Computed values

We ran MS0 on the (010) surface of CsHg2GaSe4 in I222 (12.4 Å film) and found that its EA is 3.77 eV.
When a substitutional Zn impurity at the Ga site (next to 1 In, 1 S and 2 Se) in a sheet of Ga3 In1 S1 Se3 (1 in 12) is calculated with HISS, the calculated largest energy gap near the Fermi level is 1.540 eV, the calculated E_LUMO − E_HOMO is 1.129 eV, the net spin magnetic moment per cell is 1 Bohr magnetons and the largest local spin magnetic moment μ_spin is 0.159 Bohr magnetons.
When neutral O at an interstitial site in Ge1 Ni3 Pd3 Si5 in P4mm, tetragonal (48-atom cell, from the pure elements) is calculated with PBEsol, the E_form is 0.64 eV.
We ran HSE06 on a substitutional Ca impurity at the Ba site in Ba2 In1 O6 W1 in Fm-3m, cubic (1 in 8) (remark: doubtful: it includes the strain energy of another functional's geometry) and found that its substitution energy is 0.79 eV.
We ran r2SCAN on the (100) surface of Ag8Al3 in C2/m (8.8 Å film) and found that its mean distance to the closest neighbouring atom is 2.749 Å, its vertical distance between the film's topmost and bottommost nuclei is 7.970 Å and its shortest interatomic distance d_min is 2.633 Å.
When a film, in (001) orientation, of Hf2 Ir1 Pd1 (about 9 Å thick (on the ordered crystal's own axes)) is calculated with HISS, the calculated bandgap energy is 0.00 eV.
We ran HSE12 on a (10-10)-oriented As1 Mg1 Ru1 surface in P-62m, hexagonal (17.3 Å film) and found that its workfunction is 4.04 eV.
When a neutral missing Cu atom in Cu1 In4 in C2/m, monoclinic (30-atom cell) is calculated with HSE06, the near-Fermi-level density of states (DOS, window half-width ≈ 0.4 eV) is 0.365 states/eV per atom.
When Al1 F1 S1 in P3m1, trigonal is calculated with DD-PBE0, the calculated bandgap energy is 7.02 eV.
When LiSrCuF6 in P312 is calculated with TM, the largest local spin magnetic moment μ_spin is 1.146 Bohr magnetons.
We ran r2SCAN+SOC on a substitutional Sr impurity at the Ba site in Au2 Ba1 O2 in Fddd, orthorhombic (1 in 6) and found that its calculated largest energy gap near the Fermi level is 1.529 eV and its calculated E_LUMO − E_HOMO is 1.529 eV.
We ran HSE06 on Rh2In9 in P21/c and found that its near-Fermi-level density of states (DOS, window half-width ≈ 0.4 eV) is 0.272 states/eV per atom.
We ran vdW-DF on a substitutional Na impurity at the Ag site in beta-AgAlO2 (1 in 8) (remark: doubtful: it includes the strain energy of another functional's geometry) and found that its substitution energy is -2.88 eV.
When Ga3NPSb in Cm is calculated with HSE06, the calculated bandgap energy is 0.00 eV.
We ran HSE06+D3(BJ) on Sn substituting for Bi (site 2 of 3) in Bi2Te in P-3m1 (1 in 24) (remark: doubtful: it includes the strain energy of another functional's geometry) and found that its substitution energy is -0.26 eV.
We ran r2SCAN+rVV10 on MgAs4 in P21/c (remark: doubtful: it includes the strain energy of another functional's geometry) and found that its formation energy from the elements is -0.30 eV/atom. When MgAs4 (P41212) is measured, the formation enthalpy is -126 kJ/mol, or -0.261 eV/atom (298 K).